PET-OMAD-S (machine-learned potential) gives Rh$_3$Zn [P4/mmm] a volume of 13.4 Å³/atom.
r2SCAN+rVV10 gives ZrNiCdAl [P-6m2] a volume of 17.1 Å³/atom.
r²SCAN gives MgCdInBi [Pmmm] (-0.8% uniaxial strain along [001]) a longest distance from Cd to its first shell of neighbours of 3.440 Å.
MACE-MPA-0 (machine-learned potential) predicts that TaNbN [P31m] has a formation energy of -0.89 eV/atom.
PBEsol gives Zr$_3$Ir$_2$CuAl$_3$ [P-62m] a formation energy of -0.75 eV/atom.
r²SCAN predicts that MgGa$_2$S$_2$Te$_2$ [C2] has a lattice constant a of 8.190 Å, a lattice constant b of 10.83 Å, a lattice constant c of 5.791 Å, a density of 4.201 g/cm³, a mean distance to the nearest neighbour of 2.419 Å and a β of the conventional cell of 132.0 °.
HSE06 gives Ti$_6$MoAlC$_4$ [P-6m2] a calculated band gap of 0.00 eV.
LDA (VWN) predicts that CoSi [Pnma] (biaxial ε$_∥$ = +2.4%, (001) plane) has a density of states within about 0.2 eV of the Fermi level of 0.711 states/eV per atom.
PBEsol gives Li$_2$CuAsS$_4$ [I-42m] an electron effective mass of 0.38 m_e.
PBEsol gives MnRh$_2$Al$_3$ [P4/mmm] a magnetic moment of 0.27 μB/atom.
LDA (VWN) gives trigonal LiAlSe2 [#164] a hole mass (harmonic mean over directions) of 0.466 m_e.
PET-MAD-S 1.6 (machine-learned potential) gives InAlPSb [R3m] a mean lattice thermal conductivity at 300 K of 13.43 W/(m K), a lattice thermal conductivity across the c axis at 300 K of 14.59 W/(m K), a lattice thermal conductivity along the c axis at 300 K of 11.10 W/(m K) and a mean lattice thermal conductivity at 300 K with a single isotope of each element of 13.48 W/(m K).
PBEsol gives Cs$_2$SF$_4$Cl$_2$ [I4/m] (remark: doubtful: the cell is unstable against strain in DFT) an elastic constant C11 of 8.65 GPa, an elastic constant C12 of -8.08 GPa, an elastic constant C13 of -10.95 GPa, an elastic constant C33 of -6.20 GPa and an elastic constant C44 of 2.92 GPa.
PBEsol predicts that KNa2P [Pmmn] has a calculated band gap of 0.29 eV.
r2SCAN+rVV10 predicts that LiTl$_4$F$_5$ [I4/m] has a volume of 17.4 Å³/atom.
BEEF-vdW gives Ga$_4$N$_3$As [P3m1] a volume of 14.5 Å³/atom.
HSE06 gives Sc$_4$As$_3$S [Cmmm] (biaxial ε$_∥$ = -1%, (001) plane) a volume of 19.4 Å³/atom.
r²SCAN predicts that Cs2ZnF5 [P4/mmm] has a formation energy of -2.52 eV/atom.
HSE06 gives ScInAlN$_3$ [P3m1] (biaxial ε$_∥$ = +1%, (0001) plane) a volume of 10.9 Å³/atom.
r²SCAN predicts that CaCuGa$_2$Si [Imm2] has a density of states within about 0.2 eV of the Fermi level of 0.194 states/eV per atom, a Drude plasma energy (mean over directions) of 4.816 eV and a resistivity times mean free path, ρλ (mean over directions) of 19.74 10⁻¹⁶ Ω m².
PBEsol gives LiCa$_2$NS [P4/mmm] a calculated smallest direct gap of 0.933 eV.
HISS gives Na$_3$TaSeS$_3$ [Cm] a calculated band gap of 3.91 eV.
DD-PBE0+SOC predicts that BaPbLu4O8 [Amm2] (-3% biaxial strain in the (001) plane) has a calculated smallest direct gap of 4.475 eV.
r²SCAN gives CdAl$_4$As$_4$S [R3m] (biaxial ε$_∥$ = +0.5%, (10-10) plane) a volume of 23.4 Å³/atom.